{"formula": "orthorhombic HfZrLiCuSn4", "sg": "Pmm2", "xc": "DFT-PBEsol", "E_form [eV/atom]": -0.4}
{"formula": "orthorhombic POCl3", "sg": "Pmn21", "case": "P = 3 GPa", "xc": "HSE06+D3", "energy at which optical absorption first reaches 10 per micrometre [eV]": 7.144, "reflectance at 589 nm [%]": 6.751, "589 nm refractive index": 1.702, "optical extinction coefficient at a wavelength of 589 nm": 0.000, "193 nm refractive index": 2.043, "optical extinction coefficient at a wavelength of 193 nm": 0.015}
{"formula": "tetragonal FeNi9Zn2", "sg": "P4/mmm", "case": "(001)-plane biaxial strain: -2%", "xc": "PET-OMat-S (machine-learned potential)", "atomic volume [Å³/atom]": 11}
{"formula": "orthorhombic Cu2CdSiTe4", "sg": "Ama2", "xc": "DFT-r2SCAN", "calculated bandgap energy [eV]": 0.5}